Computed values

Task: estimate the r2SCAN on HSE06 geometries result for Mg on Zr's site next to a vacancy of O in monoclinic ZrO2 in P21/c (charge -1, spin 1/2, on the O site with 3 Zr at a mean 2.09 Å, about C1 symmetry, nucleus: Zr with 6 O at 2.04 to 2.26 Å, with the most spin) (remark: not checked against measurements).
Answer: ⁹¹Zr quadrupole coupling constant CQ -49.4 MHz

Task: estimate the r2SCAN on HSE06 geometries result for the Pt_Hf defect in ordered Hf0.5Zr0.5O2 in Pc, No. 7 (polar orthorhombic phase, Hf and Zr in alternate (001) planes, charge -3, spin 1/2, about C1 symmetry, nucleus: Zr with 7 O at 2.02 to 2.33 Å and 1 Pt at 2.77 Å, 2.77 Å from the atom with the most spin) (remark: not checked against measurements; this charge is never the stable one).
Answer: ⁹¹Zr quadrupole coupling constant CQ -33.9 MHz